{"formula": "reaction of HCl with Ge(OH)(OGeOH) in water to give GeCl(OH) and Ge(OH)2", "case": "undissociated molecules at 1 mol/L in pure water, no explicit solvent", "xc": "DLPNO-CCSD(T)/CBS//B3LYP-D4 plus ωB97M-V/SMD solvation", "remark": "checked against only a few measurements", "Gibbs free energy of reaction at 25 °C [kJ/mol]": -42.1}